{"compound": "gas-phase reaction MoH2Cp2 + SiH3OSiOSiH3 → MoH(SiH(OSiH3)2)Cp2", "system": "second reactant: a molecular model of a twofold Si, which is a silylene; surface modeled: silica", "method": "PW6B95-D3(BJ)//ωB97X-D3(BJ)", "remark": "not checked against measurements", "activation enthalpy at 298 K (from separated reactants, singlet path) [kJ/mol]": -7.2}
{"compound": "the gas-phase abstraction SiH3N(CH3)2 + H → SiH3N(CH2)(CH3) + H2", "method": "r²SCAN-D4//ωB97X-D3(BJ)", "remark": "the same calculation in ωB97M-V missed its lab check on activation energies", "activation enthalpy at 298 K (from separated reactants, doublet path) [kJ/mol]": -17.1}
{"compound": "gas-phase reaction HF + cyclo[CH2SiH2CH2SiH2] → CH3SiH2CH2SiH2F", "system": "second reactant: a molecular model of a carbosilane ring of two Si; surface modeled: a low-k organosilicate", "method": "r²SCAN-D4//ωB97X-D3(BJ)", "remark": "not checked against measurements", "activation enthalpy at 298 K (from separated reactants, singlet path) [kJ/mol]": 79.4}
{"compound": "gas-phase reaction BMe2(NEtMe) → BMe2(NHMe) + C2H4", "method": "ωB97M-V//PBE0-D3(BJ)", "remark": "not checked against measurements", "activation enthalpy at 298 K (one step) [kJ/mol]": 338.4, "Gibbs energy of activation at 298 K and 1 bar (one step) [kJ/mol]": 339, "Gibbs energy of activation at 500 K and 1 bar (one step) [kJ/mol]": 339, "Gibbs energy of activation at 700 K and 1 bar (one step) [kJ/mol]": 338}
{"compound": "the gas-phase reaction ZnCl(StBu) → ZnCl(SH) + Me2C=CH2", "method": "ωB97M-V//PBE0-D3(BJ)", "remark": "not checked against measurements", "activation enthalpy at 298 K (one step) [kJ/mol]": 222.3, "Gibbs energy of activation at 298 K and 1 bar (one step) [kJ/mol]": 215, "Gibbs energy of activation at 500 K and 1 bar (one step) [kJ/mol]": 210, "Gibbs energy of activation at 700 K and 1 bar (one step) [kJ/mol]": 206}
{"compound": "gas-phase reaction Si(OEt)4 + NH3 → Si(NH2)(OEt)3 + EtOH", "method": "ωB97M-V//PBE0-D3(BJ)", "remark": "not checked against measurements; the barrier from the reactants' complex may be much higher", "activation enthalpy at 298 K (one step, from separated reactants) [kJ/mol]": 117.6, "Gibbs energy of activation at 298 K and 1 bar (one step, from separated reactants) [kJ/mol]": 165, "Gibbs energy of activation at 500 K and 1 bar (one step, from separated reactants) [kJ/mol]": 198, "Gibbs energy of activation at 700 K and 1 bar (one step, from separated reactants) [kJ/mol]": 229}
{"compound": "gas-phase silylation Ni(CH2CHCH2)Cp + Si2H6 → Ni(SiH3)Cp + SiH3CH2CHCH2", "method": "r²SCAN-D4//ωB97X-D3(BJ)", "remark": "not checked against measurements; the saddle lies below the separated products", "activation enthalpy at 298 K (from separated reactants, triplet path) [kJ/mol]": 89.3}
{"compound": "gas-phase oxidative addition Ru(C2H5)Cp(CO) + H2O → RuH(C2H5)Cp(OH)(CO)", "method": "PW6B95-D3(BJ)//ωB97X-D3(BJ)", "remark": "the same calculation in ωB97M-V missed its lab check on activation energies", "activation enthalpy at 298 K (from separated reactants, singlet path) [kJ/mol]": 105.7}